{"compound": "yttrium aluminum garnet (Al₅Y₃O₁₂)", "system": "Ti(Al) defect, 16a site, CN = 6 (O), d_avg = 1.92 Å", "method": "hybrid DFT (HSE06)", "remark": "less sure for a partly filled d or f shell; the carriers may be the host's own; a charge may not be stable; the host's gap may be too narrow; this method missed its lab check", "transition level above valence band (0/-1) [eV]": 6.13, "transition level below conduction band (0/-1) [eV]": 0.16}
{"compound": "2H-MoS₂", "system": "Ruᵢ defect", "method": "hybrid DFT (HSE06)", "remark": "a lower state may be missing; less sure for a partly filled d or f shell; this method missed its lab check", "transition level above valence band (+2/0) [eV]": 0.52, "transition level below conduction band (+2/0) [eV]": 0.93, "transition level above valence band (0/-1) [eV]": 0.87, "transition level below conduction band (0/-1) [eV]": 0.58}
{"compound": "Nb_Pt in free-standing monolayer 1T-PtSe₂", "method": "r2SCAN+rVV10", "remark": "such values missed their lab check", "transition level above valence band (+1/0) [eV]": 0.65, "transition level below conduction band (+1/0) [eV]": 0.92, "transition level relative to the vacuum level (+1/0) [eV]": -5.30, "transition level above valence band (0/-1) [eV]": 1.70, "transition level below conduction band (0/-1) [eV]": -0.13, "transition level relative to the vacuum level (0/-1) [eV]": -4.25}
{"compound": "vacancy of As in free-standing monolayer arsenene (buckled honeycomb)", "method": "dielectric-dependent range-separated hybrid r2SCAN", "remark": "such values missed their lab check", "transition level above valence band (0/-1) [eV]": 2.07, "transition level below conduction band (0/-1) [eV]": 1.02, "transition level relative to the vacuum level (0/-1) [eV]": -4.23}
{"compound": "4H-SiC", "system": "Ta(C) defect, 2a site, CN = 4 (Si), d_avg = 1.89 Å", "method": "DD-RSH-CAM", "remark": "spin-orbit coupling matters here, and is left out; less sure for a partly filled d or f shell", "transition level above valence band (0/-1) [eV]": 2.86, "transition level below conduction band (0/-1) [eV]": 0.48}
{"compound": "V_Sn defect in a suspended 1T-SnSe₂ monolayer", "method": "r2SCAN+rVV10", "remark": "the carrier is lower when delocalised; the same atoms are lower as another defect; such values missed their lab check", "transition level above valence band (0/-1) [eV]": 1.42, "transition level below conduction band (0/-1) [eV]": -0.31, "transition level relative to the vacuum level (0/-1) [eV]": -4.92}
{"compound": "α-GeSe", "space_group": "Pnma", "system": "interstitial C", "method": "hybrid DFT (HSE06)", "remark": "a lower state may be missing; not converged with the cell's size; this method missed its lab check", "transition level above valence band (0/-2) [eV]": 0.56, "transition level below conduction band (0/-2) [eV]": 0.80}
{"compound": "InGaZnO4", "space_group": "P2/m", "system": "N on O's site next to a vacancy of O, with its cations ordered, on the O site with 2 Ga + 2 Zn neighbours at a mean 1.99 Å and the O site with 2 Ga + 2 Zn neighbours at a mean 2.03 Å, net spin 1 μB at charge 0 and 0 μB at charge -1", "method": "DD-r2SCAN", "remark": "one charge is never the lowest (negative U)", "transition level above valence band (0/-1) [eV]": 3.49, "transition level below conduction band (0/-1) [eV]": 0.59}
{"compound": "Sb on Sn's site in free-standing monolayer SnSe (puckered)", "method": "rev-vdW-DF2", "remark": "one charge is never the lowest in HSE06 (negative U); such values missed their lab check", "transition level above valence band (+1/0) [eV]": 0.83, "transition level below conduction band (+1/0) [eV]": 0.18, "transition level relative to the vacuum level (+1/0) [eV]": -3.71, "transition level above valence band (0/-1) [eV]": 0.72, "transition level below conduction band (0/-1) [eV]": 0.30, "transition level relative to the vacuum level (0/-1) [eV]": -3.82}
{"compound": "α-MoTe₂", "system": "Ge(Te) defect", "method": "DD-RSH-CAM", "remark": "a lower state may be missing", "transition level above valence band (0/-1) [eV]": 0.89, "transition level below conduction band (0/-1) [eV]": 0.25}
{"compound": "vanadium on Hf's site in free-standing monolayer 1T-HfS2", "method": "hybrid DFT (HSE06)", "remark": "one charge is never the lowest in HSE06 (negative U); such values missed their lab check", "transition level above valence band (+2/+1) [eV]": 0.09, "transition level below conduction band (+2/+1) [eV]": 2.09, "transition level relative to the vacuum level (+2/+1) [eV]": -6.97}
{"compound": "anatase TiO2", "space_group": "I41/amd", "system": "vanadium (V, which isn't a vacancy) on Ti's site, in its lowest form at each charge", "method": "hybrid DFT (HSE06)", "remark": "not checked against measurements", "transition level above valence band (+1/0) [eV]": 2.09, "pressure coefficient of the transition level's height above the valence band (+1/0) [meV/GPa]": 4, "pressure coefficient of the transition level's depth below the conduction band (+1/0) [meV/GPa]": -5}
{"compound": "OH_Se substitutional complex in monolayer 1T-HfSe₂ without substrate", "method": "rev-vdW-DF2", "remark": "such values missed their lab check", "transition level above valence band (+1/-1) [eV]": 0.53, "transition level below conduction band (+1/-1) [eV]": 0.04, "transition level relative to the vacuum level (+1/-1) [eV]": -5.16}
{"compound": "rhombohedral Sb2Te3", "space_group": "R-3m", "system": "Na on Sb's site", "method": "HSE06 + a hydrogenic model with r2SCAN's band mass", "remark": "an unsure finite-size correction; spin-orbit coupling matters here, and is left out; this method missed its lab check", "transition level above valence band (0/-1) [eV]": 0.00, "transition level below conduction band (0/-1) [eV]": 0.43, "transition level above valence band (-1/-2) [eV]": 0.00, "transition level below conduction band (-1/-2) [eV]": 0.43}
{"compound": "diamond-cubic Ge", "space_group": "Fd3̄m", "system": "S(Ge) defect, spin state with total moment 1 μB for defect charge +1 and 0 μB for defect charge 0", "expt.": "Ge (Fd-3m): defect level below the conduction band = 0.3 eV (for S, donor (+/0), substitutional)", "method": "DFT (r2SCAN)", "remark": "it has rearranged away from the named sites; this method missed its lab check", "transition level above valence band (+1/0) [eV]": 0.33, "transition level below conduction band (+1/0) [eV]": 0.12}
{"compound": "N on O's site in amorphous In-Ga oxide (In:Ga = 1:2)", "system": "at an O site originally bonded to Ga at 1.88 Å, Ga at 1.94 Å, Ga at 2.03 Å, Ga at 2.07 Å", "method": "DFT (r2SCAN)", "remark": "a learned potential made the glass; not checked against measurements, and a related check on crystals missed; one site in one model", "transition level above valence band (+1/-1) [eV]": 1.12}